TiPt₂SeTe₅ (space group #156), in the HfPt₂SeTe₅ lattice by PBE+D3(BJ) -> net spin moment 0.04 μ_B/atom
SnSi₂O₆ (space group #21), P = 2.5 GPa by DFT-r2SCAN -> volume 15.7 A^3/atom
YSc₂InN₄ (space group #99), P = 2.5 GPa by DFT-PBE -> volume 12.6 A^3/atom
LaNi2Si (space group R-3m) by DFT-PBE -> formation energy from the elements -0.62 eV per atom